Computed values

crystal  case  method  remark  result
SiMe2(OMe)2 adsorbed on α-cristobalite SiO2(101) with 4.9 single silanols per nm²  non-dissociative adsorption, θ = 0.61 nm⁻²  rev-vdW-DF2//r2SCAN+rVV10  the same calculation in r2SCAN+rVV10 missed its lab check  adsorption energy (negative if bound) -0.97 eV
InMe3 adsorbed on Si(111), with one H on each top Si atom  non-dissociative adsorption, θ = 0.87 nm⁻²  HSE06-D3//r2SCAN+rVV10  not checked against measurements  adsorption energy (negative if bound) -0.55 eV
AlMe2Cl adsorbed on fluorinated monoclinic HfO2(001), with 7.6 bridging F per nm²  non-dissociative adsorption, θ = 0.95 nm⁻²  ωB97M-V//r2SCAN+rVV10  not checked against measurements; one of several forms of this termination; counts from the monomer, though the vapour can be largely dimers; the surface is metastable, as it has a lower form  adsorption energy (negative if bound) -2.20 eV
HNCO adsorbed on the hydroxylated α-Al2O3 (0001) surface (15.3 bridging OH nm⁻²)  non-dissociative adsorption, θ = 0.73 nm⁻²  RPBE-D3//r2SCAN+rVV10  not checked against measurements  adsorption energy (negative if bound) -0.67 eV
Ru(dmpd)2 adsorbed on Ru(0001)  dmpd: 2,4-dimethylpentadienyl  r2SCAN+rVV10//rev-vdW-DF2  the same calculation in rev-vdW-DF2 missed its lab check  adsorption energy E_ads (negative = bound) -1.53 eV; E_f [reference phases: Ru(s), CH4(g), H2(g)] 14.09 eV